First-principles data

Task: estimate the HSE06 result for the Sn-O pair (Sn_Si–O_i) in alpha-quartz SiO2 (space group P3221, No. 154) (charge +2, spin 1, about C1 symmetry, nucleus: O with 1 Si at 1.62 Å and 1 Sn at 1.94 Å, 2.61 Å from the atom with the most spin).
Answer: site-projected net spin of p character (PAW sphere) 0.019 electrons

Task: estimate the HSE06 result for a vacancy of N in β-Si3N4 (space group P63/m) (charge -2, spin 1/2, on the N site with 3 Si at a mean 1.74 Å, about Cs symmetry, nucleus: N with 3 Si at 1.71 to 1.81 Å, 3.79 Å from the atom with the most spin, mean of 2 alike).
Answer: site-projected net spin of p character (PAW sphere) 0.003 electrons